First-principles data

1. MAX-phase Nb2GaC: PET-MAD-S 1.6 (machine-learned potential) volume per atom 14 Å³/atom
2. ScTiP (P4/nmm): MACE-MPA-0 (machine-learned potential) bulk modulus B0 121 GPa